InGaZnO4 (amorphous), O atom (bonded to 2 In, 1 Ga and 1 Zn; 3.74 Å from the defect) at an O vacancy holding two H (charge +2; as one H on metal and a hydroxyl; the missing O was bonded to 3 In and 1 Zn; nearest metals Zn at 1.7 Å, In at 2.2 Å, In at 2.3 Å, In at 2.5 Å and Zn at 3.0 Å) by HSE06 on r²SCAN geometries (remark: such values missed their lab check; a learned potential made the glass) → quadrupole coupling C_Q of ¹⁷O 1.20 MHz